First-principles data

compound, symmetry, case, functional, remark, result
Al3P2Sb, "I-4m2, No. 119", "(001) in-plane biaxial strain of +1.6%, no out-of-plane cell relaxation", DFT (PBEsol), -, "energy relative to the unstrained cell 5.801 meV/atom; mean in-plane stress, positive in tension 2.485 GPa"
wurtzite GaN, P63mc, -3% biaxial strain in the (0001) plane, SCAN, -, "energy relative to the unstrained cell 30.27 meV/atom; mean in-plane stress, positive in tension -15.23 GPa"
IrO2 (iridium oxide), "P42/mnm, No. 136", (100)-plane biaxial strain: -0.75%, MACE-MPA-0 (machine-learned potential), -, "energy relative to the unstrained cell 0.930 meV/atom; mean in-plane stress, positive in tension -1.775 GPa"
Ga (gallium), "Cmce, No. 64", -1% [100] uniaxial strain, DFT (PBEsol), "doubtful: the k-mesh, or the interpolation on it, may be too coarse", "energy relative to the unstrained cell 0.204 meV/atom; uniaxial stress, positive in tension -0.169 GPa"